First-principles data

## Si₅GeSb₈ [Pm]
GGA-PBE results
formation enthalpy: 0.36 eV per atom

## HfWO₅ [Pmn2₁]
r2SCAN meta-GGA results
formation enthalpy: -2.81 eV per atom

## In₃Ga₃As₄Sb₂ [Cm]
r2SCAN meta-GGA results
remark: doubtful: it includes the strain energy of another functional's geometry
formation enthalpy: -0.33 eV per atom

## NbV₂MoSe₆ [R3]
GGA-PBEsol results
remark: doubtful
formation enthalpy: -0.61 eV per atom

## ScAl₃N₄ [Pm]
PET-MAD-S 1.6 (machine-learned potential) results
formation enthalpy: -1.66 eV per atom

## Sr₂Zn₂MnF₁₂ [P1̄]
PBE+U results
formation enthalpy: -3.14 eV per atom

## CoCu2Al3 [Fmm2]
LAK results
remark: doubtful: it includes the strain energy of another functional's geometry
formation enthalpy: 0.03 eV per atom

## Fe₂Mo [P6₃/mmc]
GGA-PBE results
remark: doubtful
formation enthalpy: -0.01 eV per atom

## AsTaO₄ [Pnna]
GGA-PBE results
formation enthalpy: -2.13 eV per atom

## Fe₂MnPd₃Ni₂ [Amm2]
PET-OMat-S (machine-learned potential) results
remark: not the ground state
formation enthalpy: -0.06 eV per atom

## Ho3Tb5Ni2Tl2 [F-43m]
GGA-PBE results
formation enthalpy: -0.31 eV per atom

## Fe₁₅Co [Pm3̄m]
r2SCAN meta-GGA results
remark: doubtful: it includes the strain energy of another functional's geometry
formation enthalpy: -0.01 eV per atom

## W₂MoReS₈ [Pm]
PBE+D3(BJ) results
formation enthalpy: -0.76 eV per atom

## W3CrN4 [P3m1]
PET-OMat-S (machine-learned potential) results
formation enthalpy: -0.25 eV per atom

## anatase-type ZrO2 [I41/amd]
SevenNet-l3i5 (machine-learned potential) results
formation enthalpy: -3.33 eV per atom
measured: ZrO2 (monoclinic, P21/c): formation enthalpy = -1080 kJ/mol (298 K)

## Hf₄Mo₃C₃N₄ [I4mm]
GGA-PBE results
formation enthalpy: -0.78 eV per atom

## Ba₃HfPb₂O₉ [P4/mmm]
vdW-DF results
remark: doubtful: it includes the strain energy of another functional's geometry
formation enthalpy: -2.40 eV per atom

## AlScInN3 [C2/c], C2 order with 71% unlike pairs
PET-OMat-S (machine-learned potential) results
formation enthalpy: -0.86 eV per atom

## LiAgCr2O4 [P63/mmc]
PBE+U results
formation enthalpy: -1.96 eV per atom

## Li₂VNbO₆ [R3]
WC results
formation enthalpy: -2.47 eV per atom

## TiNiSi₄ [R3̄m]
GGA-PBE results
remark: doubtful: it includes the strain energy of another functional's geometry
formation enthalpy: -0.33 eV per atom

## Ag₃CuSn₄ [P3̄m1]
GGA-PBE results
formation enthalpy: 0.02 eV per atom

## MgHgS₁₀ [C2/m]
r2SCAN+D3(BJ) results
remark: doubtful: it includes the strain energy of another functional's geometry
formation enthalpy: -0.12 eV per atom

## monoclinic KO3Cl [P21/m]
LAK results
formation enthalpy: -0.88 eV per atom
measured: formation enthalpy = -397.73 kJ/mol (298.15 K)

## SrFe2ZrO6 [P4/mmm]
DFT-LDA results
formation enthalpy: -2.43 eV per atom

## Ag₂CuAl [Cm], 50% unlike-species pairs, Cm ordering
PET-MAD-S 1.6 (machine-learned potential) results
formation enthalpy: -0.01 eV per atom

## PbGeBr₆ [P312]
DFT-LDA results
formation enthalpy: -0.88 eV per atom

## Y₆ScGaN₈ [P2/m]
GGA-PBEsol results
formation enthalpy: -1.64 eV per atom

## beta′-TiNi₂Al
GGA-PBE results
formation enthalpy: -0.62 eV per atom

## MgZnTe2 [P3m1]
GGA-PBEsol results
formation enthalpy: -0.52 eV per atom

## AuCuSn₂ [P6̄m2]
PET-OMat-S (machine-learned potential) results
formation enthalpy: -0.13 eV per atom

## 2H-SiGe
SCAN results
formation enthalpy: 0.05 eV per atom